Computed values

| Formula | Symmetry | Case | Functional | ΔHf [eV per atom] |
|---|---|---|---|---|
| LaRhGe | Pmmn | - | r²SCAN+rVV10 | -0.95 |
| LiYO2 | Pnma | - | r2SCAN | -3.18 |
| Na3YH2O2 | R-3m | - | r2SCAN | -1.64 |
| ZnBeO2 | Pmc2_1 | - | r²SCAN+rVV10 | -2.29 |
| Cs3IrF6 | C2/m | - | r2SCAN | -2.50 |
| SrNi12B6 | R-3m | - | r2SCAN | -0.35 |
| Ca2PCl | I4_1/amd | - | r²SCAN+rVV10 | -1.98 |
| PaRhSi3 | I4mm | - | r2SCAN | -0.68 |
| K3SbO4 | P2/c | - | r2SCAN | -1.70 |
| Rh3ZnB | Pm-3m | - | r2SCAN | -0.22 |
| KYb3Si5 | Cmcm | nonmagnetic calculation | r²SCAN+rVV10 | -0.53 |
| Hf2N2IBr | P2_1/m | - | r²SCAN+D4 | -1.79 |